Calculated properties

[DFT (PBEsol)] AgSbF6 in R-3: ΔHf = -1.98 eV atom⁻¹
[r2SCAN meta-GGA] MnBeZn2O4 in I-42m, -1.6% uniaxial strain along [110] (remark: without LO-TO splitting): highest phonon wavenumber at q = 0 (without LO–TO splitting) = 672 cm-1